Simulation summary

Fr2I6Th(10-10) surface (space group P-3m1, #164), 14.5 Å thin film by GAM → E_surf 0.08 J/m^2